r2SCAN predicts that the (101) surface of Sr3Ca3HfSn5O18 (space group P21/m) has a surface energy of 1.19 J m⁻².
r2SCAN+rVV10 gives the (20-1) surface of PtSiS3 (space group C2/m) a surface energy of 0.17 J m⁻².
r2SCAN+rVV10 gives a CsTl₃Sn₄S₆(2̄21) slab (space group P1̄) a surface energy of 0.32 J m⁻².
r2SCAN predicts that a magnesium nitride(0001) slab (space group R3̄c) has a surface energy of 1.73 J m⁻².
r2SCAN gives a V₃MoN₄(101) slab (space group Fmm2) a surface energy of 2.91 J m⁻².
r2SCAN predicts that a V₄NiB₄(010) slab (space group Immm) has a surface energy of 2.99 J m⁻².
r2SCAN+rVV10 predicts that a KIn₃Cl₆(110) slab (space group Pmc2₁) (remark: perhaps lowered by a distortion) has a surface energy of 0.09 J m⁻².
r2SCAN+D4 gives the (10-12) surface of alpha-Zr (space group P63/mmc) a surface energy of 1.91 J m⁻². As measured, Zr (α (hcp), P63/mmc) has a mean surface energy of 1.9 J/m².
PBEsol gives a BaMgBe₄(101̄1) slab (space group P6/mmm) a surface energy of 0.95 J m⁻².
r2SCAN gives a Mo₃Re₂C₄(101̄1) slab (space group R3m) a surface energy of 3.10 J m⁻².
r2SCAN gives a TaBeB(202̄3) slab (space group P6₃/mmc) a surface energy of 3.65 J m⁻².
r2SCAN predicts that the (011) surface of BaPbLa2Ga2O8 (space group P-1) has a surface energy of 0.63 J m⁻².
r2SCAN+rVV10 predicts that an ordered Na₂SnSbI₀.₅Br₀.₅(112̄0) slab (space group R3m) has a surface energy of 0.52 J m⁻².
r2SCAN+rVV10 gives an ordered K₀.₅Na₀.₅GaSb₄(011) slab (space group Pmn2₁) (remark: perhaps lowered by a distortion) a surface energy of 0.56 J m⁻².
r2SCAN predicts that a HfSi₂O₆(110) slab (space group C2/c) has a surface energy of 1.02 J m⁻².
r2SCAN gives the (201) surface of GeSi2N2 (space group Cmc21) (remark: may be polar) a surface energy of 1.99 J m⁻².
r2SCAN predicts that the (001) surface of Sc3Al8Ge (space group C2/m) has a surface energy of 1.09 J m⁻².
r2SCAN predicts that the (10-11) surface of Hf5Al3N (space group P63/mcm) has a surface energy of 2.08 J m⁻².
r2SCAN predicts that the (110) surface of TaBO4 (space group I41/a) has a surface energy of 0.68 J m⁻².
r2SCAN gives an ordered Hf₀.₈₇₅Zr₀.₁₂₅O₂(011̄) slab (space group P1) a surface energy of 1.44 J m⁻².
r2SCAN predicts that the (102) surface of ZnGe5As2 (space group P-4m2) has a surface energy of 0.90 J m⁻².
r2SCAN+rVV10 predicts that a GaSn₂Br₅(213) slab (space group I4/mcm) has a surface energy of 0.23 J m⁻².
r2SCAN+rVV10 predicts that the (110) surface of Ba2AgP (space group Fm-3m) has a surface energy of 0.64 J m⁻².
r2SCAN predicts that a hexagonal tungsten carbide(112̄0) slab has a surface energy of 4.04 J m⁻². Experimentally, WC (P-6m2) has a mean surface energy of 2.8 J/m².
r2SCAN predicts that a HfCu₄Si₂(211) slab (space group P4₂/mnm) has a surface energy of 1.68 J m⁻².
r2SCAN+rVV10 gives the (010) surface of HF (space group Cmc21) a surface energy of 0.17 J m⁻².
r2SCAN gives a dicalcium aluminate(010) slab (space group Ima2) a surface energy of 1.62 J m⁻².
r2SCAN gives the (2-1-13) surface of Nb3BN (space group R-3) a surface energy of 2.49 J m⁻².
r2SCAN gives a SrMg₂N₂(0001) slab (space group P3̄m1) a surface energy of 1.06 J m⁻².
r2SCAN predicts that a BaIr₂B₂(001) slab (space group I4/mmm) has a surface energy of 0.89 J m⁻².
r2SCAN gives an ordered MnGe₀.₂₅Si₀.₇₅(111̄) slab (space group Pm) a surface energy of 1.43 J m⁻².
r2SCAN gives a BeSiF₆(011̄2) slab (space group R3̄) a surface energy of 0.29 J m⁻².